DFT results

r2SCAN+rVV10 run on orthorhombic HoTe3 (space group Cmcm) finished: states at the Fermi level = 0.20 per eV per atom
r²SCAN run on orthorhombic CaMgPtSn (space group Amm2) finished: states at the Fermi level = 0.35 per eV per atom
r²SCAN run on monoclinic Li5SnAs3 (space group C2/c) finished: states at the Fermi level = 0.10 per eV per atom
r²SCAN run on cubic TiCoNiIn (space group F-43m) finished: states at the Fermi level = 0.26 per eV per atom